Computed values

Calculations on La2PtAl3 (space group P63/mmc) with r²SCAN yield a formation energy of -0.80 eV per atom.

With r²SCAN, we obtain for Fe6Ga2B (space group P-62m) a bulk modulus of 161 GPa.

With r²SCAN shifted to the HSE06 gap, we obtain for YInV2O8 (space group #119) a refractive index at long wavelengths of 2.08, an electronic permittivity of 4.34, a refractive index at 589 nm of 2.14, a birefringence at long wavelengths of 0.159, a birefringence at 589 nm of 0.173 and a Abbe number of 25.

Calculations on Cs3In2F9 (space group #164) with r²SCAN yield an electrons per atom (filled shells, Cs 5p) of 5.9, a band centre from the valence band top (filled shells, Cs 5p) of -4.30 eV, an electrons per atom (filled shells, In 5s) of 0.4, a band centre from the valence band top (filled shells, In 5s) of -4.01 eV, an electrons per atom (filled shells, In 5p) of 0.6 and a band centre from the valence band top (filled shells, In 5p) of -2.82 eV.

Calculations on Mn2Pd5Pt5 (space group #12) with r²SCAN yield a mean Bader charge (Mn) of 1.07 e, a mean Bader charge (Pd) of -0.04 e and a mean Bader charge (Pt) of -0.38 e.

Calculations on La2Pt3InSi4 (space group #115) with r²SCAN yield a field gradient Vzz (La) of 4.83 ×10²¹ V/m², a field gradient's asymmetry (La) of 0.74, a quadrupole coupling size (La) of 24.1 MHz, a highest NQR line (La) of 4.85 MHz, a field gradient Vzz (In) of -11.0 ×10²¹ V/m² and a field gradient's asymmetry (In) of 0.00.

Calculations on Ba6RhAu (space group #12) with r²SCAN+rVV10 yield a reflectance (450 nm) of 46 %, a reflectance (550 nm) of 46 %, a reflectance (633 nm) of 52 % and a reflectance (650 nm) of 53 %.

With r²SCAN, we obtain for ZnAl (space group #166) an absorption of a small sphere in water (400 to 700 nm) of 4.9 μm²/μm³ and an absorption of a small sphere in water (700 to 1350 nm) of 1.3 μm²/μm³.

With r²SCAN+rVV10, we obtain for Rb2AuCdO (space group P21/m) a states at the Fermi level of 0.20 per eV per atom.

With r²SCAN, we obtain for Sr2NiZn2As3 (space group #194) an electrons per atom (filled shells, As 4p) of 4.7 and a band centre from the Fermi level (filled shells, As 4p) of -2.60 eV.

With r²SCAN, we obtain for HfZrBiP (space group #187) a mean Bader charge (Hf) of 1.61 e, a mean Bader charge (Zr) of 1.54 e, a mean Bader charge (Bi) of -1.17 e and a mean Bader charge (P) of -1.97 e.

Calculations on Y5Mg13Zn5 (space group #63) with r²SCAN yield a nearest neighbours (Mg–Zn) of 2.74 Å and a nearest neighbours (Y–Zn) of 2.97 Å.